Q: What does hybrid DFT (HSE06) give for Sr2CdSeO6 (space group Fm-3m, no. 225) (in the unit cell of Ba2CdSeO6)?
A: The mean nearest-neighbour distance is 2.074 Å and the ⟨d_NN⟩ (Sr site, 12-fold coordination) is 2.896 Å.